Computed values

LDA run on ordered CdS₀.₅Se₀.₅ (space group Pmn2₁), (100) surface, 8.3 Å thick film finished: theoretical minimum direct energy gap = 1.612 eV
PBE+D4 run on LuInO₃ (space group C2/m) finished: theoretical minimum direct energy gap = 2.310 eV
optB88-vdW run on BiScSe2Te (space group R3m), sheet, 2 layers (remark: doubtful: the gap is so narrow that the bands may be crossed or inverted) finished: theoretical minimum direct energy gap = 0.074 eV
HSE03 run on Hg2SSe (space group P3m1), (11-20) surface, 8.7 Å film finished: theoretical minimum direct energy gap = 1.437 eV
AM05 run on ZnSiO3 (space group C2/m), (100) surface, 17.8 Å film finished: theoretical minimum direct energy gap = 1.386 eV
PBE run on SnGe4Te5 (space group Cm), (010) surface, 4.2 Å film finished: theoretical minimum direct energy gap = 0.502 eV
TPSS run on ordered InSe₀.₅S₀.₅ (space group R3m), two-dimensional (2D) nanosheet, 1-layer finished: theoretical minimum direct energy gap = 2.000 eV
HSE06@PBE run on PtPdSe2S2 (space group Pc), sheet, 1 layer finished: theoretical minimum direct energy gap = 2.029 eV
HSE06 run on diamond cubic Si (space group Fd-3m), (001) surface, 8.2 Å film, hydrogen-capped finished: theoretical minimum direct energy gap = 2.178 eV; vs measured: bulk Si (Fd-3m): smallest direct gap 3.4 eV (300 K)
HSE06 run on Pb₄TeSSe₂ (space group P4mm), (110) surface, 15.4 Å thick film finished: theoretical minimum direct energy gap = 0.951 eV
HSE06 run on alpha-quartz germania (space group P3₁21), (0001) surface, 5.8 Å thick film finished: theoretical minimum direct energy gap = 3.500 eV; vs measured: bulk GeO2 (hexagonal, quartz type, P3121): band gap 6.6 eV
HSE06@PBE run on CuPt-ordered GaP₀.₅As₀.₅, (112̄0) surface, 3.9 Å thick film finished: theoretical minimum direct energy gap = 2.628 eV; vs measured: GaP0.5As0.5 (alloy, F-43m): smallest direct gap 2.04 eV (polycrystal, 1e+17 carriers per cm³, 300 K, electroreflectance)
GLLB-SC run on hexagonal cadmium sulphide, (112̄0) surface, 6.2 Å thick film finished: theoretical minimum direct energy gap = 3.794 eV; vs measured: bulk CdS (wurtzite, P63mc): band gap 2.42 eV (at Γ)
HSE06@PBE run on HgTe (mercury telluride), (110) thin film, ca. 7 Å thick finished: theoretical minimum direct energy gap = 1.296 eV
PBE0@PBE run on Li₂Bi₂Se₃S (space group Imm2), (100) surface, 5.6 Å thick film finished: theoretical minimum direct energy gap = 2.225 eV
HSE06@PBE run on InGaPAs (space group Cm), (010) surface, 10.2 Å thick film finished: theoretical minimum direct energy gap = 1.767 eV
LDA run on MoSSe (space group P63mc), sheet, 2 layers finished: theoretical minimum direct energy gap = 1.089 eV
HSE06@PBE run on monoclinic gallium(III) selenide finished: theoretical minimum direct energy gap = 1.803 eV; vs measured: band gap 1.98 eV (β, 300 K, electrical)
r²SCAN+rVV10 run on PbBr₂ (lead(II) bromide) (space group R3̄m), two-dimensional (2D) nanosheet, thickness of 2 layers finished: theoretical minimum direct energy gap = 3.187 eV; vs measured: bulk PbBr2 (Pnma): band gap 4.23 eV (from exciton spectrum)
rev-vdW-DF2 run on Sb₂Se₃ (antimony triselenide) (space group Pnma), two-dimensional (2D) nanosheet, thickness of 2 layers finished: theoretical minimum direct energy gap = 0.830 eV; vs measured: bulk Sb2Se3 (orthorhombic, Pnma): smallest direct gap 1.17 eV (298 K)
HSE06 run on CdZnSeTe (space group R3m), (11-20) surface, 4.3 Å film finished: theoretical minimum direct energy gap = 2.968 eV
PBE+D2 run on ordered In₀.₅Ga₀.₅S (space group R3m) finished: theoretical minimum direct energy gap = 0.928 eV
PBE0@PBE run on NaGeI3 (space group P21/m) finished: theoretical minimum direct energy gap = 3.279 eV
HSE06@PBE run on KSbO₃ (potassium metaantimonate) (space group R3̄) finished: theoretical minimum direct energy gap = 4.433 eV